Computed values

DFT (PBEsol) run on tetragonal LaNi₂P₂ (space group I4/mmm), S-on-P substitution (S_P), 5.56% S-doped finished: N(E) within ~0.4 eV of EF = 0.521 states/eV per atom